First-principles data

crystalline AlSb (F-43m) containing 6.25 Sn_Al impurities per hundred Al sites (1.1×10²¹ cm⁻³), periodic impurity array (q = 0), undoped r2SCAN+rVV10 latt. params., w/o SOC by r²SCAN (remark: not checked against measurements; its carriers are neither clearly free nor bound) -> Ec(L) − E_CBM in the undoped host 0.229 eV, undoped-host Γ-valley offset EΓ − Ec 0.626 eV